Task: estimate the r2SCAN, for the best-conducting or the mean polarisation result for monoclinic Ti₅Mo₃ (space group C2/m) (wavelength: 555, thickness: 200) (remark: above a zero of ε1 at 1.57 eV that is too damped to count).
Answer: energy ħω_pl of the lowest plasma resonance (highest-conductivity or mean polarisation) 10.71 eV

Task: estimate the r2SCANh result for monoclinic Na₄CuO₃ (space group Cc).
Answer: computed smallest direct gap 2.37 eV, density 2.95 g/cm³ and E_hull (compound itself excluded from the hull) 27 meV per atom

Task: estimate the DFT (r2SCAN) result for the (010) surface of Mg3CdS4 (space group Pmn21).
Answer: γ_surf 0.55 J m-2

Q: What does r2SCAN+rVV10 give for cubic BiRhS (space group P2₁3)?
A: The cell volume per atom is 19.4 Å³ per atom.

Task: estimate the r2SCAN+rVV10 result for Sr2Bi4Ti5O18 (space group Aea2).
Answer: bulk modulus 104 GPa

Task: estimate the r2SCAN+U result for orthorhombic Rb₂MoO₄ (space group Pnma).
Answer: net magnetization 0.00 Bohr magnetons per atom

Task: estimate the DFT (r2SCAN) result for a (211)-oriented surface of orthorhombic Ba₄In₆O₁₃ (space group Iba2).
Answer: γ_surf 0.98 J m-2

Q: What does a fit to the RPA's screening (on r2SCAN's bands) give for stannite Cu₂ZnGeS₄?
A: The reciprocal screening length is 1.29 Å⁻¹.

Task: estimate the DFT (r2SCAN) result for a (010)-oriented surface of monoclinic La₂Mo₃O₁₂ (space group C2/c).
Answer: γ_surf 0.48 J m-2

Task: estimate the DFT (r2SCAN) result for a (112̄3)-oriented surface of rhombohedral Ho₂RuZn₃ (space group R3̄m).
Answer: γ_surf 1.37 J m-2

Q: What does r2SCAN+rVV10 give for tetragonal CaY₂Ge₄O₁₂ (space group P4/nbm)?
A: The density is 4.59 g/cm³, the E_hull (compound itself excluded from the hull) is 66 meV per atom and the cohesion energy is 5.85 eV/atom.

Q: What does AMSET without the carriers' screening of phonons (r2SCAN's bands fitted to HSE06's, without spin-orbit coupling) give for CdZn3Se4 (space group Pmn21) (temperature: 600, bands: hse06, carriers: holes, doping: 19)?
A: The p-type carrier mobility at 600 K computed with AMSET is 8 cm² V⁻¹ s⁻¹, the hole mobility μ_h at 600 K along the second-highest-mobility axis (AMSET) is 8 cm² V⁻¹ s⁻¹, the relative contribution of polar optical phonons to hole scattering in the pure crystal at 600 K is 95 %, the intrinsic hole–polar-phonon scattering rate at 600 K is 204.7 per ps, the hole drift mobility μ computed using AMSET at a carrier density of 10¹⁹ cm⁻³ and 600 K is 7 cm² V⁻¹ s⁻¹ and the p-type conductivity at p = 10¹⁹ cm⁻³ and 600 K (AMSET) is 11 S/cm.

Q: What does r2SCANh give for Ba2LuSbO6 (space group Fm-3m)?
A: The high-frequency relative permittivity is 3.86, the lowest Γ-point optical vibrational wavenumber is 75 cm^-1 and the maximum zone-center phonon frequency with LO-TO splitting is 775 cm^-1.

Q: What does r2SCAN+U give for orthorhombic BaCu(AsO₄)F (space group P2₁2₁2₁) (remark: the magnetic order is undecided)?
A: The maximum on-site magnetic moment is 0.75 μB, the magnetic polarization J is 0.11 T and the min(E_non-FM) − E_FM is 0.0 meV per magnetic atom.

Q: What does GW (G0W0@r2SCAN) give for warwickite-type MgScO(BO₃)?
A: The computed band gap E_g is 7.79 eV.

Q: What does DFT (r2SCAN) give for monoclinic NaCaYWO₆ (space group P2₁)?
A: The net magnetization is 0.00 Bohr magnetons per atom.

Q: What does r2SCAN+U give for trigonal FePtSbO₆ (space group P3̄1c) (remark: without scattering by spins)?
A: The lattice thermal conductivity along the a axis at room temperature from the Boltzmann transport equation with r2SCAN+U is 15.41 W/m·K, the b-axis lattice thermal conductivity κ_l at room temperature from Boltzmann transport theory at the r²SCAN+U level is 15.41 W/m·K, the c-axis lattice thermal conductivity at room temperature from the Boltzmann transport equation with r2SCAN+U is 10.10 W/m·K, the largest eigenvalue of κ_lat (r2SCAN+U, phonon BTE, T = 300 K) is 15.41 W/m·K and the average κ_L at room temperature without isotope scattering (r2SCAN+U, phonon BTE) is 13.74 W/m·K.

Task: estimate the r2SCAN+U, quasi-harmonic to first order result for Ni2Mn3O8 (space group C2/m).
Answer: average linear thermal expansion coefficient at room temperature (r2SCAN+U) 6.4 ×10⁻⁶ K⁻¹, mean linear thermal expansion coefficient from 300 to 1000 K calculated with r2SCAN+U 8.17 ×10⁻⁶ K⁻¹, mode-averaged Gruneisen parameter ⟨γ⟩ at room temperature calculated with r²SCAN+U 0.94 and αK_T at room temperature from r²SCAN+U 2.76 MPa/K

Q: What does strained cells' levels (r2SCAN, without spin-orbit coupling) give for monoclinic ordered ZnSiAs₀.₅P₁.₅ (space group C2) (temperature: 600, bands: hse06, carriers: holes, doping: 19)?
A: The DP constant for holes is 1.3 eV.

Task: estimate the DFT (r2SCAN) result for tetragonal Ni₂PdSi (space group P4/mmm).
Answer: density 8.94 g/cm³, E_hull (compound itself excluded from the hull) 144 meV per atom, cohesion energy 4.87 eV/atom and DOS(E_F) 0.46 per eV per atom

Q: What does DFT (r2SCAN) give for the (105) surface of Fe2Ir (space group I4/mmm)?
A: The WF is 4.42 eV.

Q: What does r2SCAN+U give for triclinic LiCrMo₂O₈ (space group P1̄)?
A: The net magnetization is 0.00 Bohr magnetons per atom.

Task: estimate the hybrid DFT (HSE06) result for monoclinic KSbP₂Se₆ (space group P2₁).
Answer: computed band gap E_g 2.58 eV

Task: estimate the DFT (r2SCAN) result for Na4Zn3S5 (space group C2).
Answer: ΔH_f -1.08 eV/atom